DFT results

formula & symmetry & theory & remark & mixing energy relative to Li4InVO6 and Na4InVO6 in the Cm structure [meV per atom] \\
\hline
monoclinic Na2Li2InVO6 & Cm & DFT (PBEsol) & doubtful: the cell and its end members may not have kept one structure & 60.85 \\
triclinic NaLi3InVO6 & P1 & PBE+U & doubtful: it includes the strain energy of another functional's geometry & -11.81 \\